Simulation summary

## MgTiAgTl (No. 216)
GGA-PBE results
volume: 19.7 Å³/atom

## Ba2ZrMnO6 (No. 123)
SevenNet-l3i5 (machine-learned potential) results
remark: not the ground state
volume: 14.0 Å³/atom

## Ga2AlBP4 (No. 6)
GGA-PBEsol results
volume: 17.8 Å³/atom

## SnMoSe4 (No. 156), 4 GPa
rev-vdW-DF2 results
volume: 21.5 Å³/atom